RPBE predicts that W at the Σ19 (116)[1-10] symmetric tilt grain boundary in bcc Mo (1.63 solute atoms per nm²) (remark: the same calculation in r2SCAN missed its lab check; the solute's site lies off the boundary plane) has a segregation energy from its most stable site in bulk Mo (negative if bound) (most stable site) of 0.00 eV.